crystal & space group & case & functional & remark & surface energy [J/m2] \\
\hline
MgCs2Br4 & I4/mmm, tetragonal & (100)-oriented surface, 13.4 Å thin film & r²SCAN+SOC & doubtful: it includes the strain energy of another functional's geometry & 0.18 \\
Au3Ag4In2 & C2/m & (001) surface, 8.2 Å film & HSE & doubtful: it includes the strain energy of another functional's geometry & 0.97 \\
Al2RhRu2Nb & P4mm, tetragonal & (110)-oriented surface, 6.5 Å thin film & r²SCAN+SOC & doubtful: it includes the strain energy of another functional's geometry & 2.23 \\
WNbTa2C3 & R3m, rhombohedral & (11-20)-oriented surface, 4.6 Å thin film & GGA-PBEsol & - & 3.41 \\